{"formula": "Cd3PbSeTe3", "sg": "Pmm2", "case": "(001) biaxial strain, ε = +1%", "xc": "HSE06", "d_max from Se to its first coordination shell [angstrom]": 2.934, "out-of-plane strain ε_⊥ for the (001) orientation [%]": -1.393}